DFT results

| formula | system | functional | remark | ⟨d$_{NN}$⟩ around Ce [Å] | shortest Ce nearest-neighbor distance [Å] | largest distance from Ce to a nearest neighbor [Å] | magnitude of the Ce off-centring from the lattice site [Å] | total magnetization per dopant atom [μB] | average distance from the original host atom to its nearest neighbors before substitution [Å] |
|---|---|---|---|---|---|---|---|---|---|
| Ce-doped α-Ga$_{2}$O$_{3}$ (R-3c) with 6.25% of the Ga sites substituted (2.6×10²¹ cm⁻³) | periodic array of neutral dopants, at the undoped r2SCAN lattice, site symmetry 3 | r2SCAN meta-GGA | not checked against measurements | 2.311 | 2.154 | 2.468 | 0.48 | 0.90 | 1.999 |